Simulation summary

NbV3O10 [P-4m2]
functional: r2SCAN+rVV10
distance to the next valence band: 0.69 eV

LiBaPO4 [P31c]
functional: r²SCAN
distance to the next valence band: 0.00 eV

Rb2AgSnBr5 [Cmc21]
functional: r2SCAN+rVV10
distance to the next valence band: 0.00 eV

orthorhombic cesium mercury bromide (CsHgBr) [#69]
functional: r2SCAN+rVV10
distance to the next valence band: 1.55 eV

monoclinic KTeOF3 [#4]
functional: r²SCAN
distance to the next valence band: 0.00 eV

orthorhombic barium strontium aluminum oxide (BaSrAl4O8) [#44]
functional: r²SCAN
distance to the next valence band: 0.02 eV

tetragonal sodium holmium chromium oxide (NaHoCr2O8) [#119]
functional: r²SCAN
distance to the next valence band: 0.08 eV

orthorhombic NaGeSbO5 [#33]
functional: r²SCAN
distance to the next valence band: 0.00 eV

Sc2HfS5 [Cmcm]
functional: r²SCAN
distance to the next valence band: 0.60 eV

C5H12ClN [P21/c]
functional: r2SCAN+rVV10
distance to the next valence band: 0.00 eV

IrPS [P21/c]
functional: r²SCAN
distance to the next valence band: 0.22 eV

C6H8AgN3O2 [P21]
functional: r2SCAN+rVV10
distance to the next valence band: 0.00 eV

LiTaFeGe [F-43m]
functional: r²SCAN
distance to the next valence band: 0.00 eV

orthorhombic thallium magnesium telluride (Tl2MgTe2) [#72]
functional: r2SCAN+rVV10
distance to the next valence band: 0.06 eV

orthorhombic potassium aluminum hydride (KAlH2) [#63]
functional: r²SCAN
distance to the next valence band: 1.72 eV

triclinic C9H13NO5 [#2]
functional: r2SCAN+rVV10
distance to the next valence band: 0.07 eV

CuAuS4 [P21/m]
functional: r²SCAN
distance to the next valence band: 0.12 eV

monoclinic C6H2N6O2 [#14]
functional: r2SCAN+rVV10
distance to the next valence band: 0.00 eV

orthorhombic CaCl2·H2O [#62]
functional: r2SCAN+rVV10
distance to the next valence band: 0.03 eV

triclinic C14H16O [#2]
functional: r2SCAN+rVV10
distance to the next valence band: 0.00 eV

monoclinic K2B2Se7 [#15]
functional: r2SCAN+rVV10
distance to the next valence band: 0.12 eV

triclinic C32H30N4O10 [#2]
functional: r2SCAN+rVV10
distance to the next valence band: 0.07 eV

triclinic C6H8O4 [#2]
functional: r2SCAN+rVV10
distance to the next valence band: 0.11 eV

trigonal potassium yttrium tin bromide (KYSnBr6) [#163]
functional: r2SCAN+rVV10
distance to the next valence band: 0.00 eV